DFT results

[r2SCAN+U] NaNpF4 (I41/amd): size of the spin moment per neptunium atom with spin-orbit interaction included = 3.40 μ_B
[r2SCAN+U] Ca2NiAtO6 (P21/c): size of the spin moment per nickel atom with spin-orbit interaction included = 1.59 μ_B, total spin moment (SOC included) = 1.00 μB per formula unit
[r2SCAN+rVV10] CsAg2ReBr8 (P-1): size of the spin moment per rhenium atom with spin-orbit interaction included = 1.76 μ_B, total spin moment (SOC included) = 2.49 μB per formula unit
[r2SCAN+U+rVV10] Rb3Cr2SnBr9 (P-3m1): size of the spin moment per chromium atom with spin-orbit interaction included = 3.69 μ_B, total spin moment (SOC included) = 8.00 μB per formula unit